According to hybrid DFT (HSE06), interstitial Si in GeAsSe (space group Pnna) (with the pure elements as reservoirs) (remark: a lower state may be missing; the guest may have taken a host atom's site; not checked against measurements) has an E_form (EF at midgap) of 2.22 eV, a defect charge state q (EF at midgap) of 0.00 e and an E_f(q = 0, EF = E_VBM) of 2.22 eV. At the hybrid DFT (HSE06) level, a calcium-on-gallium substitution (Ca_Ga) in GaAs (with the pure elements as reservoirs) (remark: a lower state may be missing; not checked against measurements) shows an E_form (EF at midgap) of 0.68 eV, a defect charge state q (EF at midgap) of -1 e, an E_f(q = 0, EF = E_VBM) of 1.11 eV and an E_f(q = -1, EF = E_VBM) of 1.36 eV. According to r2SCAN+rVV10 with HSE06 band edges, Ge on In's site in In3AlAs4 (space group P-43m) (an ordered alloy, with the pure elements as reservoirs) (remark: not checked against measurements) has an E_form (EF at midgap) of 0.79 eV and a defect charge state q (EF at midgap) of 1 e. According to hybrid DFT (HSE06), Pt on In's site in ZnInGaO4 (space group R3m) (with the pure elements as reservoirs) (remark: a lower state may be missing; a hybrid suits this metal reservoir poorly; not checked against measurements) has an E_form (EF at midgap) of 2.26 eV, a defect charge state q (EF at midgap) of 1 e and an E_f(q = +1, EF = E_VBM) of 0.74 eV. At the hybrid DFT (HSE06) level, interstitial Fe in zinc-blende GeSi (space group F-43m) (with the pure elements as reservoirs) (remark: a lower state may be missing; a hybrid suits this metal reservoir poorly; not checked against measurements) shows an E_form (EF at midgap) of 1.76 eV, a defect charge state q (EF at midgap) of 1 e, an E_f(q = +1, EF = E_VBM) of 1.21 eV and an E_f(q = 0, EF = E_VBM) of 1.87 eV. According to rev-vdW-DF2 with HSE06 band edges, a silicon-on-boron substitution (Si_B) in h-BN (space group No. 194) (with the pure elements as reservoirs) (remark: not converged with the cell's size; not checked against measurements) has an E_form (EF at midgap) of 3.08 eV and a defect charge state q (EF at midgap) of 1 e. According to rev-vdW-DF2 with HSE06 band edges, sodium in an interstitial position (Na_i) in ScAl7N8 (space group No. 8) (an ordered alloy, with the pure elements as reservoirs) (remark: a lower state may be missing; not checked against measurements) has an E_form (EF at midgap) of 3.69 eV and a defect charge state q (EF at midgap) of 1 e. According to r2SCAN with HSE06 band edges, chlorine in an interstitial position (Cl_i) in AlN (with the pure elements as reservoirs) (remark: a lower state may be missing; not converged with the cell's size; not checked against measurements) has an E_form (EF at midgap) of 7.02 eV and a defect charge state q (EF at midgap) of 1 e. According to hybrid DFT (HSE06), an arsenic-on-aluminum substitution (As_Al) in cubic AlP (with the pure elements as reservoirs) (remark: not checked against measurements) has an E_form (EF at midgap) of 2.90 eV, a defect charge state q (EF at midgap) of 1 e, an E_f(q = +2, EF = E_VBM) of 0.80 eV, an E_f(q = +1, EF = E_VBM) of 1.76 eV and an E_f(q = 0, EF = E_VBM) of 3.18 eV. According to hybrid DFT (HSE06), a boron-on-oxygen substitution (B_O) in HfZrO4 (space group No. 2) (an ordered alloy, on the 2i site with 1 Hf + 2 Zr + 1 O neighbours at a mean 2.20 Å, with the pure elements as reservoirs) (remark: an unsure finite-size correction; not checked against measurements) has an E_form (EF at midgap) of 4.14 eV, a defect charge state q (EF at midgap) of 5 e and an E_f(q = +5, EF = E_VBM) of -9.48 eV. At the r2SCAN with HSE06 band edges level, an yttrium-on-magnesium substitution (Y_Mg) in MgO (with the pure elements as reservoirs) (remark: not checked against measurements) shows an E_form (EF at midgap) of -0.41 eV and a defect charge state q (EF at midgap) of 1 e. According to r2SCAN+rVV10 with HSE06 band edges, an oxygen-on-tellurium substitution (O_Te) in alpha-As2Te3 (space group No. 12) (on the 4i site with 3 As neighbours at a mean 2.82 Å, with the pure elements as reservoirs) (remark: a lower state may be missing; not checked against measurements) has an E_form (EF at midgap) of -1.09 eV and a defect charge state q (EF at midgap) of 0.00 e. At the r2SCAN with HSE06 band edges level, cobalt in an interstitial position (Co_i) in cubic BAs (with the pure elements as reservoirs) (remark: a lower state may be missing; not checked against measurements) shows an E_form (EF at midgap) of 3.21 eV and a defect charge state q (EF at midgap) of 1 e. According to r2SCAN+rVV10 with HSE06 band edges, a germanium-on-selenium substitution (Ge_Se) in wurtzite CdSe (with the pure elements as reservoirs) (remark: not checked against measurements) has an E_form (EF at midgap) of 3.80 eV and a defect charge state q (EF at midgap) of 0.00 e. At the r2SCAN with HSE06 band edges level, Ca on Al's site in zinc-blende AlAs (space group F-43m) (with the pure elements as reservoirs) (remark: not checked against measurements) shows an E_form (EF at midgap) of 0.56 eV and a defect charge state q (EF at midgap) of -1 e. According to rev-vdW-DF2 with HSE06 band edges, a silver-on-zinc substitution (Ag_Zn) in ZnSe (with the pure elements as reservoirs) (remark: not checked against measurements) has an E_form (EF at midgap) of 1.76 eV and a defect charge state q (EF at midgap) of -1 e.